* elemental ruthenium (No. 194), decohesion at a (0001) layer of tantalum atoms substituting for ruthenium, Ta coverage 7.9 atoms nm⁻² or 1 per 2 primitive 1×1 cells, no net cell charge, cleavage through a 2.13 Å interlayer gap: PBEsol on rescaled r2SCAN geometries (remark: the same calculation in r2SCAN missed its lab check) change in relaxed work of separation per Ta atom (bulk-to-surface segregation energy, negative if embrittling) -0.18 eV, relative change in relaxed cleavage energy compared with the pristine crystal -3.7 %